First-principles data

TiGe<sub>2</sub> (titanium digermanide) (I4/mmm) by DFT (PBEsol) (remark: doubtful: it includes the strain energy of another functional's geometry) → energy relative to the Fddd structure 174.6 meV/atom